Simulation summary

When Rb2MgSnSe4 [I-42m] is calculated with HSE06, the theoretical minimum direct energy gap is 2.95 eV.

When diamminenickel(II) iodide [Imm2] is calculated with r²SCAN+rVV10, the theoretical minimum direct energy gap is 1.88 eV.

When Sn2SeS3 [Pm] is calculated with r²SCAN+rVV10, the theoretical minimum direct energy gap is 1.47 eV.

When BeSiO3 [Aem2] is calculated with HSE06, the theoretical minimum direct energy gap is 7.73 eV, the density is 2.67 g/cc and the energy relative to competing phases is 23 meV/atom.

We ran r2SCAN on BaLaMgTaO6 [I-4] and found that its theoretical minimum direct energy gap is 4.52 eV.

We ran HSE06 on Tl2GeTe3 [Pnma] and found that its theoretical minimum direct energy gap is 0.89 eV.

When YB3O6 [P21] is calculated with HSE06, the theoretical minimum direct energy gap is 7.00 eV.

We ran r²SCANh on the sodium strontium titanium oxide Na2SrTiO4 [I-4] and found that its theoretical minimum direct energy gap is 4.98 eV, its density is 3.12 g/cc and its energy relative to competing phases is 94 meV/atom.

When NbS2Br2 [P-1] is calculated with HSE06, the theoretical minimum direct energy gap is 2.48 eV.

When AcPO4 [P6_222] is calculated with HSE06, the theoretical minimum direct energy gap is 6.68 eV.

When KFePdF6 [Pnma] is calculated with r²SCAN+U, the theoretical minimum direct energy gap is 2.33 eV.

We ran PBE0 on strontium hexafluorozirconate [Fm-3m] and found that its theoretical minimum direct energy gap is 10.12 eV, its density is 2.79 g/cc and its energy relative to competing phases is -19 meV/atom.